Calculated properties

Dy$_{4}$Te$_{3}$S$_{4}$ in No. 12, interstitial H atom (H$_{i}$) by r2SCAN, against HSE06's band edges (remark: 4f levels left out) -> energy separation between the deepest defect level and the nearest band edge 0.97 eV, position of the defect's donor level below E$_{CBM}$ 0.97 eV, acceptor level of interstitial hydrogen above the valence-band maximum 1.14 eV
BaSnS$_{3}$ in No. 62, interstitial H atom (H$_{i}$) by r2SCAN+rVV10, against HSE06's band edges -> energy separation between the deepest defect level and the nearest band edge 0.15 eV, position of the defect's donor level below E$_{CBM}$ 0.15 eV, acceptor level of interstitial hydrogen above the valence-band maximum 1.69 eV
Rb$_{4}$SnO$_{4}$ in No. 2, interstitial H atom (H$_{i}$) by r2SCAN, against HSE06's band edges -> energy separation between the deepest defect level and the nearest band edge 0.51 eV, interstitial hydrogen donor depth E$_{C}$ − E$_{D}$ 0.51 eV, E$_{A}$ − E$_{V}$ 3.28 eV
CaHfS$_{3}$ in No. 62, interstitial H atom (H$_{i}$) by r2SCAN, against HSE06's band edges -> energy separation between the deepest defect level and the nearest band edge 0.33 eV, interstitial hydrogen donor depth E$_{C}$ − E$_{D}$ 0.33 eV, E$_{A}$ − E$_{V}$ 2.01 eV
ZnBeS$_{2}$ in No. 115, Be-site Li (LiBe) by r2SCAN, against HSE06's band edges -> energy separation between the deepest defect level and the nearest band edge 0.32 eV, acceptor transition level of the dopant relative to the valence-band maximum 0.32 eV
orthorhombic perovskite SmRhO$_{3}$, interstitial H atom (H$_{i}$) by r2SCAN, against HSE06's band edges (remark: 4f levels left out) -> energy separation between the deepest defect level and the nearest band edge 0.40 eV, position of the defect's donor level below E$_{CBM}$ 0.40 eV, E$_{A}$ − E$_{V}$ 2.28 eV